Calculated properties

With ωB97M-V/C-PCM//B3LYP-D4, we obtain for the aqueous cleavage of the Si-O bond of Si(OH)2F-OSiH3 (a cluster model of SiO2) by water (4 further explicit waters, in pure water, associative path) (remark: this method missed its lab check; in ωB97M-V/SMD it lies below a neighboring minimum, so is no barrier from that side) a relative Gibbs energy of TS2 (hydrogen transfer, 25 °C, separated reactants as zero) of 46.1 kJ/mol.
Calculations on S on O's site next to a vacancy of O in β-Ga2O3 (space group C2/m) (on the O site with 3 Ga neighbours at a mean 1.91 Å and the O site with 3 Ga neighbours at a mean 1.91 Å, net spin 0 μB at charge +2 and 1 μB at charge +1, in a metastable form at charge +2) with HISS (remark: one charge is never the lowest (negative U); one vibration describes it poorly; such values missed their lab check) yield a Huang–Rhys factor S for relaxation in charge state +2 from the geometry of charge state +1 of 89, an effective mode energy in charge state +2, one-dimensional +2/+1 configuration coordinate of 15 meV and an effective mode energy in charge state +1, one-dimensional +2/+1 configuration coordinate of 23 meV.